Computed values

1. Cu$_5$In$_4$Co [P3m1, #156]: LAK (remark: doubtful: it includes the strain energy of another functional's geometry) E$_f$ 0.31 eV per atom